Computed values

According to r2SCAN+rVV10//rev-vdW-DF2, solid Cr(C9H21OSi)4 (C9H21OSi has SMILES CC(C)(C)[Si](C)([O-])C(C)(C)C) (ordered model of a disordered molecular solid, C2/c symmetry, primitive-cell Z = 2) (remark: the same calculation in rev-vdW-DF2 missed its lab check on differences between like compounds) has a sublimation energy at 0 K without ZPE of 192.4 kJ mol⁻¹ and a sublimation enthalpy at 298 K from the static energy with a −2RT correction of 187.4 kJ mol⁻¹.